Computed values

MgY2GeO6 (R-3) by DFT-PBEsol → G_VRH 63.09 GPa, VRH Young's modulus 164.2 GPa, elastic constant C11 280.1 GPa, elastic constant C12 123.3 GPa, elastic constant C13 52.00 GPa
TaRh2Ni intermetallic (I4/mmm), (100) face, slab thickness = 7.7 Å by DFT (r2SCAN) → surface energy γ 2.59 J/m^2
TaSiP (P4/nmm), (100) face, slab thickness = 6.8 Å by mBEEF → density of states within about 0.2 eV of the Fermi energy 0.386 states/eV per atom
NiAg2Al4 intermetallic (I4mm), (100) face, slab thickness = 5.7 Å by DFT-PBEsol → average nearest-neighbour interatomic distance 2.557 Å, shortest interatomic contact 2.389 Å